Computed values

| crystal | system | functional | remark | result |
|---|---|---|---|---|
| pristine Ta(110) | surface Ta atom (bonded to 10 Ta, and to B of the adsorbate; level with the adsorbate-free surface's top heavy atom) beside the adsorbed product of the step BCl3 → BCl2* + Cl*, θ = 0.81 nm⁻² | r2SCAN on r2SCAN+rVV10 geometries | the product may have lower forms | ground-state partial charge on Ta from Bader analysis 0.33 e; final-state partial charge on Ta from Bader analysis, including the charge of the core hole -0.41 e |
| Ta_i in a-SiN:H ([H] = 20 at.%) | net charge 0, mean of the cells | r²SCAN | the glass is a bond-switching model | q_Bader(Ta) at the migration saddle 1.83 e; total spin moment at the transition state (TS) of the hop 1 μB; minimum Ta–neighbour separation at the saddle point of the migration path 1.75 Å; distortion energy of the amorphous matrix at the saddle point for migration 10.26 eV |
| bare cubic TaN(100), distorted | surface Ta atom (bonded to 5 N, and to N of the adsorbate; 0.6 Å below the adsorbate-free surface's top heavy atom; one of 2 alike) beside intact adsorbed SiH(NMe2)3, coverage 0.65 per nm² | r2SCAN on r2SCAN+rVV10 geometries | the thin slab distorts; the surface is metastable, as it has a lower form | ground-state partial charge on Ta from Bader analysis 1.82 e; final-state partial charge on Ta from Bader analysis, including the charge of the core hole 1.31 e; initial-state Ta 4f7/2 CLS range over like atoms (max − min) 0.06 eV |
| hydroxylated wurtzite ZnO(10-10) (OH_t 3.0 nm⁻², OH_br 3.0 nm⁻², H2O 3.0 nm⁻²) | Ta atom (in C8H24N4Ta; bonded to 4 N, and to O of the surface) of the adsorbed product of the step O-H* + Ta(NMe2)5 → O-Ta(NMe2)4* + HNMe2, θ = 0.75 nm⁻² | r2SCAN on r2SCAN+rVV10 geometries | the product may have lower forms | ground-state partial charge on Ta from Bader analysis 2.62 e; final-state partial charge on Ta from Bader analysis, including the charge of the core hole 2.36 e; gain in QTAIM electron population of the adsorbate due to the core hole (exaggerates the charge transfer) 0.29 |